Relaxed structures from a DFT study of a regular Hf-O bond near the interface of monoclinic HfO2(001) on amorphous SiO2

They can include metastable forms and reference structures, such as a clean host or a free molecule. Learned potentials proposed many of the starting structures, and made any amorphous part.

A reaction's end (H2Hf50O178Si39), relaxed in r2SCAN:
269
Lattice="11.4649 0 0 0.1224 11.5557 0 0 0 26.6217" pbc="T T T"
O 2.848 8.684 0.1
O 7.907 8.797 0.118
O 1.145 6.789 0.205
O 3.574 11.314 0.167
O 6.167 4.058 0.272
O 2.651 2.308 0.507
O 9.644 5.326 0.526
O 0.566 9.404 0.521
O 7.458 0.292 0.593
O 5.406 7.005 0.756
Hf 5.771 11.301 0.839
H 10.99 0.605 0.941
Hf 3.486 6.8 0.944
Hf 9.969 9.044 0.976
Hf 0.599 2.12 1.115
Hf 7.785 4.456 1.205
Hf 9.182 0.846 1.396
Hf 4.734 3.249 1.458
Hf 0.125 5.557 1.554
Hf 2.437 10.11 1.615
O 3.599 4.91 1.746
Hf 6.835 7.894 1.681
O 1.385 0.367 1.906
O 8.29 2.711 1.907
O 10.619 7.364 1.982
O 5.949 9.671 1.966
O 5.448 1.439 2.324
O 7.744 6.109 2.446
O 10.122 10.665 2.415
O 0.871 3.738 2.496
O 3.305 8.34 2.577
O 8.598 8.647 2.732
O 10.771 1.752 2.793
O 6.253 4.01 2.816
O 1.67 6.269 2.8
O 3.945 10.918 2.813
O 10.328 5.12 3.221
O 8.117 0.542 3.284
O 3.561 2.86 3.265
O 1.258 9.728 3.29
O 5.9 7.532 3.507
Hf 0.227 0.013 3.67
Hf 7.164 2.288 3.705
Hf 2.584 4.603 3.691
Hf 9.506 6.97 3.706
Hf 4.869 9.307 3.8
Hf 3.967 1.043 4.047
Hf 10.87 3.364 4.146
Hf 1.775 7.916 4.138
Hf 8.678 10.298 4.094
Hf 6.308 5.654 4.194
O 1.958 0.738 4.472
O 8.861 3.029 4.533
O 4.301 5.371 4.482
O 6.67 9.998 4.495
O 11.232 7.552 4.564
O 5.856 1.297 5.031
O 1.311 3.623 5.096
O 8.219 5.922 5.115
O 10.558 10.546 5.054
O 3.653 8.223 5.175
O 11.167 1.461 5.353
O 6.604 3.766 5.393
O 2.051 6.069 5.414
O 8.96 8.376 5.384
O 4.386 10.698 5.38
O 3.599 2.034 5.924
O 1.371 8.961 5.928
O 8.289 11.303 5.931
O 10.503 4.391 5.965
O 5.954 6.572 6.069
Hf 1.596 1.721 6.312
Hf 6.291 10.95 6.317
Hf 8.49 4.05 6.36
Hf 3.922 6.34 6.386
Hf 10.854 8.617 6.35
Hf 9.912 0.411 6.717
Hf 5.319 2.736 6.727
Hf 0.771 5.058 6.797
Hf 7.706 7.336 6.793
Hf 3.111 9.639 6.763
O 8.987 2.236 7.15
O 6.722 9.111 7.117
O 2.153 11.436 7.073
O 4.369 4.519 7.15
O 11.323 6.854 7.245
O 6.219 1.044 7.667
O 1.655 3.35 7.72
O 10.888 10.271 7.653
O 8.584 5.649 7.78
O 4.01 7.944 7.78
O 0.109 1.282 7.967
O 7.023 3.621 8.005
O 2.45 5.91 8.049
O 9.355 8.188 8.042
O 4.791 10.509 7.956
O 8.829 0.075 8.529
O 2.007 9.285 8.522
O 4.281 2.42 8.555
O 11.155 4.702 8.635
O 6.674 7.025 8.697
Hf 7.92 1.869 8.916
Hf 1.095 11.104 8.896
Hf 3.327 4.2 8.988
Hf 5.674 8.797 8.96
Hf 10.236 6.513 9.081
Hf 4.71 0.588 9.301
Hf 0.166 2.888 9.385
Hf 7.106 5.199 9.447
Hf 9.384 9.826 9.366
Hf 2.502 7.546 9.468
O 2.715 0.234 9.693
O 7.399 9.527 9.741
O 9.644 2.43 9.887
O 5.1 4.885 9.872
O 0.536 7.096 9.934
O 11.263 10.117 10.216
O 6.598 0.832 10.264
O 2.03 3.166 10.313
O 8.971 5.38 10.42
O 4.436 7.724 10.408
O 7.34 3.287 10.547
O 5.146 10.223 10.534
O 0.466 0.984 10.556
O 2.834 5.594 10.648
O 9.694 7.915 10.738
O 4.325 1.612 11.087
O 2.119 8.844 11.12
O 8.973 10.954 11.147
O 11.261 3.865 11.275
Hf 2.319 1.202 11.544
O 6.721 6.109 11.536
Hf 9.223 3.624 11.607
Hf 4.715 5.915 11.644
Hf 7.067 10.452 11.619
Hf 0.122 8.252 11.719
Hf 6.139 2.189 11.805
Hf 10.755 11.533 11.841
Hf 3.859 9.466 11.919
Hf 1.561 4.588 12.047
Hf 8.424 7.021 12.383
O 7.54 8.752 12.387
O 3.043 11.146 12.384
O 5.013 3.847 12.499
O 1.472 6.881 12.582
O 11.012 9.835 12.724
O 9.649 1.655 12.809
O 7.219 0.665 12.893
O 2.543 2.886 12.857
O 4.015 7.719 13.027
O 0.709 0.665 13.145
O 7.614 3.072 13.06
O 9.37 4.927 13.116
O 5.475 10.499 13.107
O 10.496 7.068 13.178
O 3.296 5.396 13.286
O 4.778 1.586 13.625
Si 4.002 3.091 13.552
Si 2.721 6.888 13.607
Si 8.258 1.706 13.659
O 0.493 4.783 13.678
Si 10.604 5.587 13.957
Si 5.04 0.038 14.259
O 1.607 9.83 14.274
O 8.097 6.926 14.367
Si 0.848 11.302 14.466
O 10.799 11.058 15.05
O 3.883 3.52 15.06
O 2.292 7.408 15.085
O 3.946 11.002 15.106
O 8.213 1.687 15.283
O 6.143 0.26 15.408
Si 1.595 8.804 15.545
O 8.945 9.156 15.52
O 10.433 5.417 15.563
O 1.546 0.429 15.709
Si 8.24 7.694 15.759
O 11.503 8.659 15.936
Si 10.34 9.806 15.986
Si 6.896 1.409 16.241
Si 2.907 11.122 16.32
O 6.006 2.768 16.428
O 6.776 7.866 16.402
Si 4.609 3.608 16.485
O 2.416 9.608 16.706
O 4.777 5.189 16.762
O 9.065 6.966 16.984
Si 10.281 5.91 17.093
O 3.539 2.999 17.519
O 10.216 10.361 17.483
O 3.424 0.337 17.576
O 0.186 6.618 17.593
O 7.212 0.821 17.713
O 4.586 7.745 17.651
Si 6.099 8.351 17.767
O 6.34 9.938 17.834
Si 4.225 6.181 17.924
O 2.65 6.022 18.148
O 10.026 4.753 18.246
Si 3.082 1.716 18.368
O 1.504 1.737 18.682
Si 7.041 11.107 18.707
Si 1.233 6.407 18.799
Si 10.069 10.615 19.056
O 5.027 5.696 19.242
O 6.678 7.75 19.175
O 10.747 0.404 19.441
O 8.473 10.714 19.374
O 3.982 1.761 19.692
Si 10.731 4.426 19.703
O 0.683 5.212 19.739
O 1.369 7.75 19.67
Si 0.389 1.504 19.84
O 10.768 9.407 19.885
O 5.941 11.387 19.857
O 11.019 2.87 19.979
Si 6.182 6.482 20.044
O 7.434 5.517 20.317
Si 0.741 8.967 20.5
O 1.828 10.181 20.456
Si 4.832 0.809 20.671
O 9.83 4.905 20.966
O 1.197 1.056 21.194
O 5.874 1.74 21.474
O 5.506 6.856 21.48
O 3.697 0.038 21.565
Si 8.354 5.066 21.566
Si 2.21 11.295 21.589
O 5.188 4.213 21.922
O 7.747 3.643 22.131
O 0.522 8.562 22.06
Si 6.248 3.047 22.314
Si 5.025 5.719 22.527
O 8.296 6.216 22.73
O 3.531 5.926 23.046
O 1.739 10.668 23.025
Si 0.711 9.443 23.405
O 5.994 5.744 23.827
O 6.034 2.521 23.856
O 10.758 10.041 23.877
Si 7.35 6.569 24.019
O 9.688 0.839 24.29
O 11.171 3.043 24.286
O 1.639 4.769 24.26
O 6.971 8.103 24.302
O 8.174 10.3 24.431
O 3.438 1.475 24.544
Si 3.141 5.274 24.486
O 1.249 8.511 24.613
Si 4.717 2.53 24.741
O 10.661 5.539 24.73
Si 9.646 10.828 24.733
O 4.069 3.97 24.799
Si 0.289 4.387 25
Si 10.631 1.81 25.134
Si 7.195 9.356 25.319
O 8.108 6.021 25.351
O 0.615 1.02 25.637
O 3.396 6.261 25.68
Si 9.667 6.247 25.777
O 5.896 10.16 25.791
H 0.393 0.128 25.965
O 10.124 7.76 25.981
Si 3.315 1.209 26.156
Si 1.336 8.284 26.207
O 4.949 1.852 26.295
O 9.896 10.758 26.334
O 10.014 2.266 26.562
O 0.522 4.091 26.597

A reaction's end (H2Hf50O178Si39), relaxed in r2SCAN:
269
Lattice="11.4649 0 0 0.1224 11.5557 0 0 0 26.6217" pbc="T T T"
O 10.468 1.857 0.113
O 0.524 4.093 0.057
O 2.872 8.659 0.058
O 7.942 8.864 0.118
O 1.184 6.724 0.22
O 3.5 11.404 0.159
O 6.165 4.203 0.32
O 9.645 5.311 0.524
O 0.587 9.28 0.527
O 7.474 0.273 0.61
O 2.822 2.363 0.58
O 5.46 7.055 0.728
Hf 5.698 11.428 0.697
Hf 3.555 6.801 0.944
Hf 9.998 9.027 0.989
Hf 0.779 2.25 1.226
Hf 7.776 4.505 1.257
Hf 9.129 0.801 1.415
Hf 4.744 3.224 1.415
Hf 2.41 10.106 1.546
Hf 0.133 5.59 1.594
Hf 6.823 8.007 1.678
O 1.187 0.319 1.762
O 8.31 2.695 1.826
O 3.632 4.935 1.775
O 5.86 9.752 1.896
O 10.626 7.357 2.01
O 5.479 1.453 2.374
O 10.134 10.701 2.408
O 7.748 6.183 2.466
O 0.921 3.788 2.553
O 3.288 8.365 2.552
O 10.822 1.761 2.744
O 8.615 8.681 2.733
O 6.307 4.032 2.84
O 1.668 6.284 2.838
O 3.845 10.967 2.803
O 10.316 5.118 3.235
O 8.14 0.564 3.293
O 3.57 2.88 3.262
O 1.252 9.748 3.27
O 5.879 7.586 3.488
Hf 0.216 0.012 3.657
Hf 7.148 2.302 3.703
Hf 2.622 4.636 3.712
Hf 9.493 6.979 3.718
Hf 4.836 9.362 3.755
Hf 3.977 1.064 4.038
Hf 1.771 7.944 4.13
Hf 8.669 10.31 4.106
Hf 10.864 3.364 4.165
Hf 6.319 5.702 4.181
O 1.937 0.806 4.405
O 8.86 3.041 4.518
O 4.326 5.403 4.491
O 6.655 10.032 4.466
O 11.228 7.565 4.569
O 5.869 1.32 5.046
O 10.553 10.559 5.05
O 1.314 3.644 5.111
O 8.222 5.935 5.123
O 3.647 8.257 5.157
O 11.151 1.476 5.343
O 6.603 3.787 5.398
O 2.066 6.086 5.426
O 8.951 8.393 5.383
O 4.376 10.732 5.361
O 3.597 2.041 5.921
O 1.364 8.978 5.925
O 8.282 11.303 5.936
O 10.5 4.391 5.969
O 5.959 6.603 6.061
Hf 1.593 1.741 6.294
Hf 6.281 10.962 6.307
Hf 8.481 4.059 6.358
Hf 3.93 6.359 6.388
Hf 10.854 8.621 6.351
Hf 9.908 0.42 6.716
Hf 5.321 2.751 6.726
Hf 3.109 9.656 6.749
Hf 0.778 5.066 6.797
Hf 7.705 7.35 6.799
O 2.135 11.446 7.042
O 8.972 2.239 7.139
O 4.367 4.535 7.147
O 6.719 9.126 7.11
O 11.319 6.859 7.242
O 10.882 10.278 7.649
O 6.213 1.048 7.667
O 1.656 3.353 7.72
O 8.578 5.654 7.778
O 4.006 7.959 7.772
O 4.782 10.52 7.942
O 0.101 1.291 7.956
O 7.018 3.627 8.005
O 9.353 8.194 8.042
O 2.447 5.918 8.053
O 8.827 0.081 8.527
O 2.007 9.298 8.514
O 4.283 2.432 8.553
O 11.157 4.707 8.632
O 6.667 7.033 8.693
Hf 7.911 1.872 8.912
Hf 1.088 11.112 8.883
Hf 3.323 4.208 8.987
Hf 5.667 8.807 8.952
Hf 10.232 6.514 9.079
Hf 4.705 0.596 9.294
Hf 0.164 2.893 9.38
Hf 7.1 5.205 9.445
Hf 9.381 9.832 9.363
Hf 2.494 7.555 9.463
O 2.707 0.249 9.673
O 7.394 9.532 9.734
O 9.639 2.435 9.873
O 5.094 4.889 9.87
O 0.531 7.099 9.93
O 11.261 10.123 10.209
O 6.593 0.833 10.26
O 2.027 3.17 10.311
O 8.965 5.377 10.41
O 4.43 7.729 10.401
O 7.332 3.287 10.544
O 5.136 10.227 10.522
O 0.46 0.987 10.551
O 2.829 5.597 10.65
O 9.691 7.912 10.737
O 4.318 1.609 11.084
O 2.111 8.837 11.119
O 8.97 10.95 11.146
O 11.255 3.861 11.269
Hf 2.313 1.201 11.537
O 6.713 6.108 11.526
Hf 9.215 3.615 11.597
Hf 4.707 5.913 11.643
Hf 7.061 10.45 11.613
Hf 0.115 8.243 11.721
Hf 6.133 2.186 11.804
Hf 10.754 11.528 11.838
Hf 3.856 9.459 11.911
Hf 1.556 4.583 12.044
Hf 8.413 7.016 12.379
O 7.529 8.749 12.38
O 3.029 11.137 12.364
O 5.006 3.844 12.499
O 1.463 6.873 12.583
O 11.006 9.828 12.718
O 9.642 1.649 12.802
O 7.212 0.658 12.887
O 2.537 2.878 12.854
O 4.008 7.707 13.016
O 0.701 0.654 13.15
O 7.609 3.064 13.058
O 9.354 4.928 13.089
O 5.46 10.491 13.096
O 10.483 7.064 13.186
O 3.287 5.386 13.287
O 4.778 1.58 13.62
Si 3.995 3.084 13.552
Si 2.715 6.879 13.604
Si 8.252 1.696 13.654
O 0.479 4.775 13.671
Si 10.585 5.571 13.944
Si 5.032 0.029 14.252
O 1.601 9.817 14.272
O 8.059 6.903 14.356
Si 0.836 11.286 14.468
O 10.788 11.031 15.049
O 3.873 3.502 15.063
O 2.295 7.397 15.084
O 3.93 11.012 15.098
O 8.207 1.666 15.278
O 6.145 0.225 15.395
O 10.376 5.356 15.538
Si 1.597 8.791 15.544
O 8.947 9.111 15.498
O 1.527 0.411 15.717
Si 8.218 7.664 15.751
O 11.507 8.638 15.943
Si 10.33 9.771 15.977
Si 6.892 1.372 16.236
Si 2.899 11.113 16.321
O 5.994 2.724 16.425
O 6.761 7.866 16.4
Si 4.604 3.573 16.487
O 2.422 9.594 16.701
O 4.796 5.15 16.766
O 9.033 6.917 16.971
Si 10.238 5.845 17.069
O 3.53 2.971 17.523
O 0.157 6.538 17.542
O 10.178 10.317 17.473
O 3.417 0.318 17.582
O 4.563 7.703 17.639
O 7.208 0.776 17.704
Si 6.07 8.319 17.77
Si 4.205 6.138 17.912
O 6.29 9.909 17.863
O 2.626 5.956 18.087
O 9.988 4.686 18.221
Si 3.067 1.693 18.378
O 1.486 1.705 18.684
Si 1.208 6.329 18.742
Si 7.018 11.078 18.713
Si 10.04 10.559 19.048
O 6.648 7.699 19.169
O 4.972 5.662 19.252
O 10.728 0.345 19.423
O 8.447 10.665 19.375
O 1.34 7.68 19.598
O 3.954 1.742 19.711
Si 10.7 4.364 19.677
O 0.661 5.138 19.691
Si 0.364 1.447 19.83
O 10.732 9.339 19.866
O 5.939 11.399 19.869
O 10.986 2.809 19.977
Si 6.141 6.438 20.045
O 7.386 5.462 20.311
Si 0.712 8.879 20.449
O 1.796 10.095 20.389
Si 4.801 0.785 20.691
O 9.802 4.866 20.93
O 1.165 0.967 21.179
O 5.803 1.712 21.542
Si 8.329 5.018 21.547
O 5.467 6.836 21.476
Si 2.177 11.192 21.534
O 3.781 11.513 21.529
O 5.23 4.21 21.993
O 0.515 8.421 22
O 7.752 3.591 22.128
Si 6.249 3.007 22.375
Si 5.034 5.718 22.566
O 8.291 6.195 22.687
O 1.699 10.517 22.945
O 3.536 5.838 23.1
Si 0.725 9.25 23.372
O 6.093 2.495 23.914
O 5.995 5.868 23.859
O 10.775 9.771 23.939
Si 7.397 6.626 23.989
O 10.222 0.674 24.33
O 7.137 8.195 24.253
O 11.167 3.032 24.417
O 1.717 4.645 24.366
O 8.303 10.442 24.512
O 3.554 1.461 24.622
Si 3.218 5.18 24.556
O 1.287 8.291 24.56
O 10.734 5.549 24.761
Si 9.845 10.754 24.805
Si 4.842 2.46 24.916
O 4.169 3.916 24.927
Si 0.326 4.38 25.068
Si 11.087 1.663 25.222
H 2.151 10.463 25.152
O 8.15 6.04 25.304
Si 7.287 9.441 25.299
H 1.495 10.669 25.415
O 1.157 1.265 25.742
O 3.438 6.231 25.705
O 5.951 10.225 25.716
Si 9.688 6.234 25.779
Si 2.807 1.175 26.037
O 10.137 7.743 26.014
Si 1.369 8.196 26.177
O 5.245 1.87 26.39
O 10.011 10.764 26.423

A reaction's end (H2Hf50O178Si39), relaxed in r2SCAN:
269
Lattice="11.4649 0 0 0.1224 11.5557 0 0 0 26.6217" pbc="T T T"
O 10.674 1.649 0.035
O 3.408 11.229 0.036
O 0.419 4.131 0.118
O 2.861 8.586 0.072
O 7.907 8.814 0.093
O 2.374 2.137 0.196
O 1.149 6.72 0.153
O 6.17 4.193 0.267
O 7.392 0.292 0.545
O 9.594 5.349 0.546
O 0.576 9.317 0.488
Hf 5.655 11.413 0.741
O 5.405 6.98 0.845
Hf 3.484 6.727 0.982
Hf 9.944 9.001 0.961
H 0.45 11.243 0.963
Hf 7.771 4.511 1.238
Hf 9.102 0.78 1.367
Hf 0.753 2.312 1.401
Hf 4.844 3.243 1.449
O 0.981 0.154 1.52
Hf 0.09 5.625 1.596
Hf 2.497 9.984 1.563
O 8.238 2.678 1.73
O 3.584 4.824 1.704
Hf 6.808 7.966 1.694
O 5.89 9.733 1.905
O 10.633 7.404 1.997
O 10.123 10.662 2.328
O 5.497 1.449 2.372
O 7.733 6.161 2.487
O 10.517 1.759 2.613
O 0.89 3.956 2.587
O 3.364 8.363 2.555
O 1.769 6.347 2.746
O 8.602 8.661 2.713
O 3.889 10.998 2.702
O 6.293 4.017 2.818
O 8.102 0.52 3.223
O 3.499 2.827 3.184
O 10.302 5.144 3.235
O 1.303 9.771 3.235
O 5.923 7.604 3.538
Hf 0.258 0.15 3.621
Hf 7.186 2.276 3.685
Hf 2.613 4.63 3.697
Hf 9.509 6.972 3.722
Hf 4.889 9.369 3.768
Hf 3.987 1.062 4.043
Hf 10.94 3.275 4.112
Hf 1.79 7.975 4.12
Hf 8.712 10.307 4.08
Hf 6.341 5.696 4.199
O 2.046 0.614 4.518
O 8.877 3.011 4.494
O 4.34 5.394 4.451
O 11.257 7.582 4.543
O 6.697 10.034 4.464
O 5.898 1.329 5.035
O 10.572 10.614 5.02
O 1.395 3.62 5.123
O 8.247 5.947 5.132
O 3.669 8.262 5.148
O 11.202 1.488 5.329
O 4.428 10.726 5.348
O 6.633 3.803 5.38
O 2.073 6.09 5.387
O 8.984 8.405 5.374
O 3.639 2.069 5.899
O 10.547 4.361 5.935
O 1.389 8.997 5.914
O 8.306 11.337 5.899
O 5.973 6.599 6.061
Hf 1.645 1.729 6.286
Hf 8.539 4.047 6.322
Hf 10.883 8.628 6.336
Hf 6.325 10.968 6.299
Hf 3.939 6.363 6.367
Hf 9.942 0.414 6.69
Hf 5.362 2.762 6.715
Hf 3.137 9.667 6.742
Hf 0.797 5.049 6.767
Hf 7.732 7.348 6.793
O 9.013 2.239 7.132
O 4.392 4.542 7.133
O 6.756 9.13 7.106
O 2.21 11.461 7.1
O 11.336 6.855 7.214
O 10.916 10.279 7.635
O 6.242 1.054 7.658
O 1.685 3.35 7.722
O 8.608 5.649 7.765
O 4.032 7.961 7.756
O 0.134 1.286 7.944
O 4.817 10.52 7.938
O 7.051 3.623 7.99
O 2.471 5.924 8.029
O 9.38 8.194 8.033
O 8.844 0.071 8.5
O 4.305 2.432 8.54
O 2.027 9.292 8.502
O 11.18 4.703 8.614
O 6.695 7.032 8.683
Hf 7.943 1.869 8.895
Hf 5.693 8.807 8.941
Hf 1.119 11.112 8.884
Hf 3.343 4.208 8.967
Hf 10.258 6.509 9.059
Hf 4.729 0.599 9.284
Hf 9.402 9.833 9.349
Hf 0.191 2.891 9.366
Hf 7.129 5.2 9.425
Hf 2.517 7.554 9.446
O 2.739 0.229 9.698
O 7.419 9.526 9.732
O 9.667 2.427 9.873
O 5.121 4.888 9.859
O 0.553 7.103 9.913
O 11.279 10.118 10.203
O 6.616 0.836 10.25
O 2.05 3.169 10.307
O 8.989 5.374 10.397
O 4.451 7.728 10.388
O 0.487 0.986 10.546
O 7.359 3.289 10.534
O 5.164 10.226 10.518
O 2.85 5.596 10.632
O 9.711 7.907 10.732
O 4.344 1.615 11.079
O 2.13 8.849 11.104
O 8.989 10.961 11.13
O 11.278 3.87 11.258
Hf 2.339 1.202 11.536
O 6.738 6.116 11.521
Hf 9.24 3.623 11.586
Hf 4.733 5.917 11.623
Hf 7.083 10.455 11.604
Hf 0.132 8.253 11.703
Hf 6.158 2.193 11.791
Hf 10.771 11.534 11.826
Hf 3.87 9.47 11.899
Hf 1.578 4.588 12.031
Hf 8.435 7.025 12.372
O 7.562 8.761 12.381
O 3.056 11.147 12.386
O 5.031 3.847 12.496
O 1.482 6.88 12.563
O 11.024 9.836 12.712
O 9.663 1.651 12.802
O 7.231 0.664 12.881
O 2.558 2.886 12.851
O 4.022 7.725 13.01
O 0.715 0.663 13.146
O 7.631 3.071 13.053
O 9.377 4.937 13.088
O 5.483 10.492 13.095
O 10.504 7.076 13.185
O 3.309 5.398 13.272
Si 4.017 3.088 13.544
O 4.794 1.582 13.62
Si 8.271 1.701 13.648
Si 2.732 6.889 13.587
O 0.503 4.785 13.665
Si 10.609 5.583 13.939
Si 5.045 0.03 14.245
O 1.611 9.827 14.27
O 8.076 6.923 14.358
Si 0.848 11.296 14.463
O 3.892 3.507 15.058
O 2.299 7.401 15.069
O 3.95 11.011 15.105
O 10.801 11.043 15.052
O 8.22 1.668 15.276
O 6.156 0.23 15.394
O 10.405 5.38 15.541
Si 1.602 8.794 15.533
O 8.945 9.139 15.52
O 1.542 0.416 15.716
Si 8.223 7.683 15.751
O 11.511 8.644 15.934
Si 10.342 9.785 15.977
Si 6.904 1.376 16.23
Si 2.909 11.111 16.317
O 6.013 2.733 16.427
O 6.766 7.869 16.413
Si 4.62 3.575 16.481
O 2.425 9.592 16.697
O 4.791 5.153 16.771
O 9.043 6.939 16.971
Si 10.25 5.873 17.067
O 3.554 2.963 17.523
O 10.213 10.33 17.482
O 3.415 0.307 17.594
O 0.161 6.574 17.559
O 7.207 0.777 17.705
O 4.566 7.7 17.656
Si 6.077 8.311 17.786
Si 4.2 6.135 17.92
O 6.298 9.9 17.892
O 2.62 5.96 18.11
O 9.99 4.726 18.232
Si 3.087 1.691 18.38
O 1.506 1.723 18.695
Si 7.024 11.084 18.721
Si 1.209 6.365 18.759
Si 10.054 10.59 19.049
O 6.644 7.681 19.188
O 4.961 5.648 19.261
O 10.74 0.377 19.433
O 8.463 10.686 19.378
O 1.371 7.731 19.597
O 3.967 1.736 19.722
Si 10.685 4.41 19.694
O 0.632 5.21 19.736
Si 0.368 1.492 19.824
O 10.755 9.383 19.888
O 5.949 11.402 19.888
O 10.997 2.853 19.967
Si 6.125 6.422 20.062
O 7.362 5.439 20.34
Si 0.733 8.916 20.453
O 1.813 10.139 20.457
Si 4.818 0.794 20.711
O 9.773 4.863 20.959
O 1.161 1.03 21.196
O 5.439 6.811 21.491
O 5.817 1.696 21.585
Si 8.302 5.014 21.585
Si 2.178 11.271 21.554
O 3.78 11.548 21.572
O 5.184 4.175 21.99
O 0.565 8.47 22.011
O 7.722 3.596 22.189
Si 6.22 3.004 22.426
Si 4.988 5.683 22.566
O 8.251 6.197 22.717
O 1.625 10.664 23.026
O 3.493 5.827 23.097
Si 0.672 9.301 23.377
O 5.952 5.789 23.863
O 10.699 9.814 23.862
O 6.033 2.509 23.969
Si 7.325 6.596 24.011
H 1.285 0.039 24.206
O 10.022 0.696 24.255
O 7.009 8.155 24.261
O 11.426 2.897 24.439
O 1.611 4.835 24.418
O 3.572 1.304 24.503
O 8.191 10.382 24.466
Si 3.161 5.195 24.565
O 1.305 8.442 24.574
O 10.561 5.357 24.743
Si 9.715 10.745 24.743
Si 4.734 2.418 24.911
O 3.985 3.828 24.869
O 1.138 0.572 25.083
Si 11.096 1.505 25.112
Si 0.29 4.341 25.126
O 8.077 6.046 25.339
Si 7.192 9.398 25.306
O 3.5 6.203 25.719
Si 2.717 0.922 25.831
Si 9.637 6.203 25.762
O 5.875 10.185 25.751
O 10.142 7.704 25.949
Si 1.346 8.205 26.177
O 9.953 10.725 26.345
O 5.042 1.87 26.427
